Relaxed structures from a DFT study of Si at the coherent interface of Ir(111) with Ru(0001)

They can include metastable forms and reference structures, such as a clean host or a free molecule. Learned potentials proposed many of the starting structures, and made any amorphous part.

A slab (Ir71Ru48Si), relaxed in r2SCAN with the first 24 atoms held:
120
Lattice="8.1561 4.7089 0 -8.1561 4.7089 0 0 0 32.53" pbc="T T F"
Ru -1.365 2.354 12.793
Ru 1.354 2.354 12.793
Ru 4.073 2.354 12.793
Ru -5.443 4.709 12.793
Ru -2.724 4.709 12.793
Ru -0.005 4.709 12.793
Ru 2.713 4.709 12.793
Ru 5.432 4.709 12.793
Ru 8.151 4.709 12.793
Ru -1.365 7.063 12.793
Ru 1.354 7.063 12.793
Ru 4.073 7.063 12.793
Ir -0.005 1.57 14.965
Ir 2.713 1.569 14.965
Ir -4.083 3.924 14.965
Ir -1.365 3.924 14.965
Ir 1.354 3.924 14.965
Ir 4.073 3.924 14.965
Ir 6.791 3.924 14.965
Ir -2.724 6.278 14.965
Ir -0.005 6.278 14.965
Ir 2.713 6.278 14.965
Ir 5.432 6.278 14.965
Ir 1.354 8.633 14.965
Ru -0.006 1.568 6.504
Ru 2.712 1.568 6.504
Ru -4.084 3.922 6.504
Ru -1.366 3.922 6.504
Ru 1.353 3.922 6.504
Ru 4.072 3.922 6.504
Ru 6.79 3.922 6.504
Ru -2.725 6.277 6.504
Ru -0.006 6.277 6.504
Ru 2.712 6.277 6.504
Ru 5.431 6.277 6.504
Ru 1.353 8.632 6.504
Ru -1.365 2.353 8.545
Ru 1.354 2.353 8.545
Ru 4.073 2.353 8.545
Ru -5.443 4.708 8.546
Ru -2.724 4.708 8.545
Ru -0.006 4.708 8.546
Ru 2.713 4.708 8.545
Ru 5.432 4.708 8.546
Ru 8.15 4.708 8.545
Ru -1.365 7.062 8.545
Ru 1.354 7.062 8.545
Ru 4.072 7.062 8.545
Ru -0.007 1.568 10.676
Ru 2.711 1.568 10.675
Ru -4.086 3.922 10.676
Ru -1.367 3.922 10.676
Ru 1.352 3.922 10.675
Ru 4.07 3.922 10.675
Ru 6.789 3.922 10.675
Ru -2.726 6.277 10.676
Ru -0.008 6.277 10.675
Ru 2.711 6.277 10.676
Ru 5.429 6.277 10.676
Ru 1.351 8.631 10.675
Ir -1.361 0.785 17.208
Ir -2.722 3.139 17.217
Ir -0.003 3.138 17.209
Ir 2.715 3.139 17.212
Ir 5.434 3.145 17.223
Ir -6.795 5.491 17.223
Ir -4.08 5.495 17.208
Ir -1.363 5.495 17.209
Ir 1.351 5.491 17.223
Ir 4.074 5.494 17.209
Ir -0.003 7.848 17.212
Ir 2.715 7.847 17.209
Ir -4.077 2.356 19.429
Ir -1.364 2.356 19.428
Ir 1.355 2.357 19.43
Ir -5.439 4.709 19.429
Ir -2.721 4.706 19.428
Ir -0.003 4.709 19.429
Ir 2.72 4.71 19.43
Ir 5.435 4.71 19.429
Ir 8.151 4.71 19.43
Ir -4.081 7.061 19.43
Ir -1.361 7.061 19.43
Ir 1.36 7.066 19.43
Ir -2.72 1.582 21.665
Ir -0.009 1.573 21.655
Ir 2.714 1.571 21.658
Ir -6.801 3.926 21.658
Ir -4.069 3.919 21.665
Ir -1.373 3.918 21.665
Ir 1.36 3.926 21.658
Ir 4.076 3.922 21.658
Ir -2.721 6.271 21.655
Ir 0.001 6.28 21.658
Ir 2.723 6.282 21.655
Ir -1.362 8.631 21.658
Ir -1.377 0.811 23.856
Ir 1.356 0.787 23.857
Ir -5.407 3.141 23.855
Ir -0.033 3.139 23.854
Ir 2.717 3.139 23.856
Ir -4.066 5.467 23.856
Ir -1.377 5.467 23.854
Ir 1.359 5.495 23.859
Ir 4.094 5.521 23.855
Ir -2.72 7.846 23.857
Ir -0.003 7.848 23.856
Si -2.72 3.14 23.959
Ir -4.053 2.37 26.007
Ir -1.387 2.371 26.005
Ir 1.362 2.356 26.017
Ir 4.075 2.36 26.017
Ir -5.439 4.708 26.022
Ir -2.72 4.678 26.005
Ir -0.003 4.709 26.023
Ir 2.715 4.706 26.016
Ir 5.435 4.71 26.022
Ir -1.358 7.067 26.017
Ir 1.354 7.064 26.016
Ir 0.002 9.414 26.017
